LDA run on In2Ga3AlP6 (#8), external pressure of 3 GPa (remark: doubtful: the average over energy may be far from the value at the Fermi level itself, and can even change the other way) finished: density of states within about 0.4 eV of the Fermi level = 0.285 states/eV per atom